{"formula": "HfO2", "sg": "#29", "case": "In_Hf center, charge -2, spin 1/2, about C1 symmetry, nucleus: O with 2 Hf at 2.03 Å and 1 In at 2.15 Å, 2.15 Å from the atom with the most spin", "xc": "DD-PBE0 on HSE06 geometries", "remark": "this charge is never the stable one; the electron may be partly the host's own", "isotropic ¹⁷O hyperfine coupling a [MHz]": -109, "axial ¹⁷O hyperfine coupling b (A∥ = a + 2b) [MHz]": -8.69, "quadrupole coupling eQVzz/h of ¹⁷O [MHz]": 1.77, "net spin on the atom (in its Voronoi cell) [electrons]": 0.070}
{"formula": "alpha-quartz SiO2", "sg": "#154", "case": "Li_i–Hf_Si center, charge 0, spin 1/2, about C2 symmetry, nucleus: O with 1 Si at 1.59 Å, 1 Li at 1.82 Å and 1 Hf at 2.04 Å, 2.04 Å from the atom with the most spin, mean of 2 alike", "xc": "DD-PBE0 on HSE06 geometries", "remark": "this charge is never the stable one", "isotropic ¹⁷O hyperfine coupling a [MHz]": -20.0, "axial ¹⁷O hyperfine coupling b (A∥ = a + 2b) [MHz]": -4.29, "quadrupole coupling eQVzz/h of ¹⁷O [MHz]": -3.02, "net spin on the atom (in its Voronoi cell) [electrons]": 0.064}